Simulation summary

amorphous Ga-Zn oxide (Ga:Zn = 2:1), O atom (bonded to 2 Ga and 1 Zn; to 2 Ga and 2 Zn without the defect; 3.65 Å from the defect) at interstitial H (charge +1; as a hydroxyl; nearest metals Ga at 2.3 Å, Zn at 2.6 Å, Zn at 2.6 Å, Ga at 3.1 Å and Zn at 3.1 Å) by r²SCAN (remark: such values missed their lab check; a learned potential made the glass) → C_Q(¹⁷O) -4.65 MHz, EFG asymmetry parameter η 0.30
reaction intermediate of WH3F3 + AlH3 → WH4F2 + AlH2F (ligand exchange, gas phase), singlet, with both the old and the new bonds by ωB97X-D3(BJ) → Al-F bond distance (bond that forms during the reaction) 1.80 Å, Al-F MBO (bond formed on reaction) 0.64
diamond cubic Si, cobalt-zinc pair (Co_{i}–Zn_{Si}), charge -1, spin 1, about C3v symmetry, nucleus: Si with 4 Si at 2.34 to 2.39 Å and 1 Co at 2.48 Å, 2.48 Å from the atom with the most spin, mean of 3 alike by r2SCAN on HSE06 geometries (remark: the isotropic part lacks core polarization) → ²⁹Si a_iso -8.27 MHz, ²⁹Si anisotropic HFCC A_aniso (A∥ = A_iso + 2A_aniso) -0.86 MHz
a-In-Ga-O (cation ratio In:Ga = 2:1), O atom (bonded to 3 In; 3.39 Å from the defect) at an O vacancy holding one H (charge -1; as H on metal; the missing O was bonded to 1 In and 2 Ga; nearest metals In at 1.5 Å, Ga at 2.1 Å, Ga at 2.1 Å, In at 3.2 Å and Ga at 3.4 Å) by LAK on r2SCAN geometries (remark: such values missed their lab check; a learned potential made the glass; the structure isn't a minimum in HSE06; it may ionize in a larger cell; metals trap two of the electrons, and in HSE06 such forms are almost never as stable as charge +1) → C_Q(¹⁷O) 5.06 MHz
fluorinated (-111) facet of m-HfO2 carrying 18.3 F per square nanometre, top Hf atom (originally bonded to 6 F; already out on the surface, 6.3 Å from its lattice site) carrying 2 PMe3, in a rebuilt form of the surface, 1.31 nm² cell by r2SCAN+rVV10 (remark: a state may be metastable; the surface has many rebuilt forms, and lower ones may exist; the surface is metastable, as it has a lower form) → Bader charge of the Hf atom 2.69 e, summed ligand Bader charge 0.46 e, Δz of the Hf atom (positive outward) -0.09 Å, shortest Hf-surface bond distance, d_min 2.12 Å, number of surface bonds retained by the Hf atom 3
cubic ZrC (space group Fm-3m), vacancy-assisted iridium migration, on Zr's site, paired with a vacancy of Zr by PBEsol on r2SCAN geometries (remark: not checked against measurements) → Eb(solute–vacancy), with Eb > 0 for attraction 2.84 eV
Ge-I, silicon–vacancy pair (V_{Ge}–Si_{Ge}), net spin 0 μB at charge 0 and 1 μB at charge -1, in a metastable form at charge -1 by HISS (remark: the spin is unsure; the pair isn't bound at some charges; this method missed its lab check) → (0/−) defect level above the top of the valence band 0.27 eV, (0/−) defect level below the bottom of the conduction band 0.79 eV
gas-phase abstraction Rh(EtCp)(CO)2 + O → Rh(cyclo[C(CHCH3)CHCHCHCH])(CO)2 + OH by ωB97M-V//ωB97X-D3(BJ) (remark: this method missed its lab check on activation energies) → enthalpy barrier at 298 K with respect to the free reactants on the triplet potential energy surface -37.9 kJ/mol
monoclinic ZrO2 (space group P21/c), N on O's site next to Y on Zr's site, charge -1, spin 1/2, on the O site with 4 Zr at a mean 2.21 Å, about C1 symmetry, nucleus: O with 3 Zr at 2.13 to 2.24 Å and 1 Y at 2.29 Å, 2.81 Å from the atom with the most spin by HSE06 (remark: this charge is never the stable one) → ¹⁷O hyperfine coupling (Axx + Ayy + Azz)/3 -4.87 MHz, electron–nuclear dipolar coupling constant T for ¹⁷O (A∥ = A_iso + 2T) -3.62 MHz, ¹⁷O CQ 1.11 MHz, EFG asymmetry parameter η 0.64, net unpaired spin inside the atomic Voronoi polyhedron 0.019 electrons, l = 0 projected spin population in the atom's PAW sphere 0.001 electrons
bare (0001)-oriented Ru, band of the symmetric In-C stretch of CH3 bonded to In (one mode per cell) at the reacting site after the step InMe3 → InMe2* + Me*, 1.0 nm² cell by PBEsol (remark: such values missed their lab check in r2SCAN+rVV10; the product may have lower forms) → vibrational frequency in the harmonic approximation 452 cm⁻¹
HCOO adsorbed on a (111) rhodium surface already carrying 1.9 acetylacetonate groups per square nanometer, 1.57 nm² cell, acac: acetylacetonate by optB88-vdW//rev-vdW-DF2 (remark: the same calculation in rev-vdW-DF2 missed its lab check on clean surfaces) → ΔE_form with H2O, CH4 and H2 gases as the energy reference 0.86 eV
RuCp2 adsorbed on AlN(0001), with OH on three in four of the top Al atoms and H2O on the rest, coverage 1.00 per nm², intact by r2SCAN+rVV10 (remark: the slab has an unscreened polarization field; the surface is metastable, as it has a lower form; a bond of the surface opens) → total Bader charge summed over the adsorbate atoms, net of nuclear charge 0.00 e, ΔE_vac on adsorption 0.00 eV
cubic GaAs, vacancy-sulfur pair (V_{As}–S_{As}), net spin 1 μB at charge +1 and 0 μB at charge 0 by DD-r2SCAN + one-dimensional multiphonon theory with HSE06 coupling (remark: one charge is never the lowest (negative U); one vibration describes it poorly; from an extrapolated curve; such values missed their lab check badly, and real capture can be far faster) → direct MPE hole capture cross section at room temperature (initial charge 0) 7.8e-15 cm²
beta-Si3N4 (space group P6_3/m), silicon-hafnium pair (Si_{N}–Hf_{Si}), charge +3, on the N site with 3 Si at 1.73 to 1.74 Å by r²SCAN (remark: such values missed their lab check) → initial-state N 1s core-level binding energy shift relative to the pristine crystal for an atom 3.4 Å from the defect center (higher value of 2 inequivalent site types at that distance) 1.76 eV, N 1s EB(defective) − EB(pristine) in the initial-state picture for an atom 4.5 Å from the defect centre 3.14 eV
gaseous Sn(C12H20P)2 (C12H20P has SMILES CC(C)(C)c1ccc(C(C)(C)C)[p-]1), from the crystal with space group P21/c, 8 formula units per primitive cell, an ordered model of a disordered crystal by rev-vdW-DF2 → permanent electric dipole moment (μ) 1.77 D, average Sn–P bond length 2.808 Å
the reaction Ta(NH3)(Cp)* → Ta(NH3)* + (Cp)* on N-terminated ε-TaN(10-11) by harmonic transition-state theory on rev-vdW-DF2 (remark: this method missed its lab check on barriers; the barrier may be far too high, as the path may not begin at the reactant's lowest pose; DFT didn't follow the whole path) → log10 of the forward rate coefficient in s⁻¹ at 200 °C -0.7, log10 of the forward rate coefficient in s⁻¹ at 300 °C 2.1, log10 of the forward rate coefficient in s⁻¹ at 400 °C 4.1, base-10 logarithm of the per-site reverse rate constant in s⁻¹ at 300 °C and unit coverages 7.2
the gas-phase dissociative ionization e⁻ + Co(CO)(NO)(thf) → Co(CO)(thf) + NO⁺ + 2 e⁻, thf: tetrahydrofuran by PBE0-D3(BJ)//ωB97X-D3(BJ) (remark: not checked against measurements) → thermochemical threshold at 0 K 11.48 eV
monoclinic YAl3N4 (space group Cm), rhenium on the yttrium site (Re_{Y}), an ordered alloy by r²SCAN → net atomic charge of Re from Bader analysis, defect charge state +4 2.30 e, net atomic charge of Re from Bader analysis, defect charge state +3 2.08 e, net atomic charge of Re from Bader analysis, defect charge state +2 1.84 e, net atomic charge of Re from Bader analysis, defect charge state +1 1.53 e
orthorhombic Si2CN4 (space group Aea2), magnesium on the silicon site (Mg_{Si}) by HSE06 (remark: this charge state isn't settled) → Mg displacement from the ideal lattice site, charge state 0 0.38 Å
S diffusion along the coincidence interface of Rh(111) with N-terminated wurtzite AlN(000-1), matched at 4:3 surface cells, rotated by 30°, AlN strained by -0.1% and -0.1% by PBEsol (remark: the same calculation in r2SCAN missed its lab check; an idealized interface; may depend on the cell's width) → E_seg relative to the most stable bulk Rh site (negative = bound) -1.64 eV
cubic HfN (space group Fm-3m), vacancy-assisted tin migration, on Hf's site, paired with a vacancy of Hf by optB86b-vdW on r2SCAN geometries (remark: the same calculation in r2SCAN missed its lab check) → diffusion activation energy at constant vacancy concentration 3.79 eV
alpha-quartz SiO2, gallium-gallium pair (Ga_{Si}–Ga_{Si}), in its lowest form at each charge by DD-r2SCAN (remark: not checked against measurements) → lowest principal value of the force dipole tensor at defect charge q = 0 (positive when it dilates the crystal) -9.8 eV, P2 (q = 0), elastic dipole tensor eigenvalue with P1 ≤ P2 ≤ P3 (positive for expansion) 10.2 eV, maximum eigenvalue of the elastic dipole tensor Pij for q = 0 (positive = expansive) 13.7 eV
SiO2 on the {0001} faces of 4H-SiC, Si vacancy (charge +2; 5.8 Å into the 4H-SiC from the interface at the Si face (0001) of 4H-SiC; nearest its centre are C at 0.5 Å, C at 1.6 Å and C at 1.6 Å) in a stack by PBEsol on HSE06 geometries (remark: atoms' shifts narrowly missed their lab check; one small model of the interface; atoms move off their sites) → initial-state C 1s XPS shift produced by the defect at a single atomic site 0.5 Å from its center 3.96 eV, defect-induced C 1s BE shift without final-state effects (mean of 2 atoms 1.6 Å from the defect center, lower signed value of the 2 site types there) 1.85 eV, defect-induced chemical shift of the carbon 1s binding energy (initial state, one atom, higher-valued of 2 environments at 1.6 Å from the defect centre) 1.93 eV, initial-state Si 2p XPS shift produced by the defect at a single atomic site 2.8 Å from its center 1.24 eV, defect-induced Si 2p BE shift without final-state effects (mean of 2 atoms 3.0 Å from the defect center, lower signed value of the 2 site types there) 0.79 eV, defect-induced initial-state Si 2p binding-energy shift averaged over 2 atoms 3.0 Å from the defect center (higher-valued of 2 site types at that distance) 0.94 eV
reaction Si(CH3)2(N(C(CH3)(NCH(CH3)2))(CH(CH3)2))* → iPr-amd* + Si(CH3)2* on Co(0001), iPr-amd: N,N'-diisopropylacetamidinate by optB88-vdW//rev-vdW-DF2 (remark: the same calculation in rev-vdW-DF2 missed its lab check) → activation energy (Ea) relative to the adsorbed reactant state 0.69 eV